Calculated properties

| compound | symmetry | system | method | remark | result | observed |
|---|---|---|---|---|---|---|
| HfS3 (hafnium trisulphide) | No. 11 | +3% uniaxial strain along [010] | r2SCAN+D3(BJ) | - | lowest optical phonon at the zone centre (negative if imaginary) 73.50 cm⁻¹ | - |
| NiSnO3 | R-3 | -2.25% uniaxial strain along [11-20] | r2SCAN meta-GGA | - | volume 11.0 Å³ per atom | - |
| Ru3WO8 | No. 71 | - | GGA-PBEsol | - | volume 10.6 Å³ per atom | - |
| Fr2LuAgBr6 | No. 225 | - | rVV10 | doubtful: it includes the strain energy of another functional's geometry | formation energy -1.80 eV per atom | - |
| Cu4As | No. 87 | - | HSE06 hybrid DFT | without LO-TO splitting | highest zone-center phonon 193 cm⁻¹ | - |
| Nb5Pd | No. 65 | - | r2SCAN meta-GGA | - | formation energy -0.10 eV per atom | - |
| α-rhombohedral elemental boron | - | - | rMS-RPBEl | - | theoretical band gap 1.51 eV | B (phase not stated): band gap 1.55 eV (298 K) |
| Mo2Cr3Fe | No. 166 | - | PET-OMat-S (machine-learned potential) | - | shear modulus (Hill average) 69.36 GPa; Young's modulus (Hill average) 188.3 GPa; elastic constant C11 329.8 GPa; elastic constant C12 175.0 GPa; elastic constant C13 162.2 GPa; elastic constant C33 323.0 GPa | - |
| Sc2AlN3 | No. 139 | at 3 GPa | HSE06 hybrid DFT | - | theoretical smallest direct gap 1.434 eV | - |
| CaMg3C8 | No. 71 | - | GGA-PBEsol | - | hole mass (harmonic mean over directions) 1.335 m_e; highest zone-centre vibration of the computed cell 1963 cm⁻¹ | - |
| Cd8SeTe7 | P-4m2 | - | BLYP+D3(BJ) | - | formation energy -0.27 eV per atom | - |
| Ba2SrCaC4O12 | Pm | - | GGA-PBEsol | without LO-TO splitting | highest zone-center phonon 1514 cm⁻¹ | - |
| ordered VCoSi0.75Ge0.25 | No. 215 | - | GGA-PBEsol | - | bulk modulus 206 GPa | - |
| Mg2NbZn3 | No. 123 | - | r2SCAN meta-GGA | - | volume 16.5 Å³ per atom | - |
| 4H-germanium | - | +2.4% biaxial strain in the (11-20) plane | Tersoff (force field) | without LO-TO splitting | highest zone-center phonon 324 cm⁻¹ | unstrained Ge (diamond, Fd-3m): highest zone-centre phonon 300.7 cm⁻¹ (single crystal, 298 K, Raman scattering) |
| NaLuS2 (sodium lutetium sulfide) | No. 166 | -3% biaxial strain in the (0001) plane | r2SCAN meta-GGA | - | static dielectric constant 11.5 | - |
| Cu2GeS3 | Imm2 | - | r2SCAN meta-GGA | - | density of states within about 0.2 eV of the Fermi level 0.060 states/eV per atom; shear modulus (Hill average) 35.41 GPa; Young's modulus (Hill average) 92.85 GPa; Poisson's ratio (Hill average) 0.311; longitudinal speed of sound in a polycrystal 5.370 km/s; transverse speed of sound in a polycrystal 2.812 km/s | Cu2GeS3 (high-temperature cubic, F-43m): longitudinal speed of sound 5.66 km/s (polycrystal, ultrasonic) |
| Mg3Rh2CuIn3 | No. 189 | - | PET-OMat-S (machine-learned potential) | - | lowest optical phonon at the zone centre (negative if imaginary) 90.53 cm⁻¹ | - |
| Ni2Al3 | P63/mmc | - | HSE06 hybrid DFT | - | density of states within about 0.2 eV of the Fermi level 0.328 states/eV per atom | - |
| La4Si3GeO14 | Pm | - | r2SCAN meta-GGA | - | lowest optical phonon at the zone centre (negative if imaginary) 59.24 cm⁻¹; mean electronic relative permittivity 3.197; long-wavelength refractive index (mean over directions) 1.788 | - |
| A15 Ti3Au | - | - | PBEsol+SOC | - | density of states within about 0.2 eV of the Fermi level 0.960 states/eV per atom | - |
| HfS2 (hafnium(IV) sulfide) | No. 166 | +1% uniaxial strain along [0001] | HSE06+D3 | - | theoretical smallest direct gap 2.957 eV; energy relative to the unstrained cell 0.013 meV/atom; uniaxial stress, positive in tension 0.198 GPa | - |
| WZrS2Se2 | No. 156 | +0.8% biaxial strain in the (0001) plane | HSE06 hybrid DFT | - | theoretical band gap 0.00 eV | - |
| InGaPBi | Cc | - | HSE06 hybrid DFT | - | volume 28.2 Å³ per atom | - |
| CaYPt2 | No. 123 | - | DFT-LDA | - | density of states within about 0.2 eV of the Fermi level 0.402 states/eV per atom; mean Fermi velocity 7.331 10⁵ m/s | - |
| BeCdSn2SbAs3 | No. 8 | - | SG4 | - | lowest optical phonon at the zone centre (negative if imaginary) 45.55 cm⁻¹ | - |
| ZrAuGa | No. 194 | - | rSCAN | - | theoretical band gap 0.00 eV | - |
| CdPbGeO4 | Pmc21 | +0.8% biaxial strain in the (100) plane | r2SCAN meta-GGA | - | lattice constant a 3.278 Å; lattice constant b 10.01 Å; lattice constant c 6.026 Å; density 7.664 g/cm³; mean distance to the nearest neighbour 2.095 Å; shortest distance from Ge to its first shell of neighbours 1.898 Å | - |
| LaAgPdAu | No. 47 | on the lattice of LaRhPdAu | TPSS | - | density of states within about 0.2 eV of the Fermi level 0.737 states/eV per atom; mean Fermi velocity 3.928 10⁵ m/s | - |
| Pd7In | I4/mmm | +3% uniaxial strain along [100] | vdW-DF-C09 | - | density of states within about 0.2 eV of the Fermi level 1.267 states/eV per atom | - |
| MgCdVO4 | No. 8 | - | r2SCAN meta-GGA | - | volume 12.3 Å³ per atom | - |
| alpha-dilithium oxide | - | - | GGA-PBEsol | - | lowest optical phonon at the zone centre (negative if imaginary) 443.5 cm⁻¹ | - |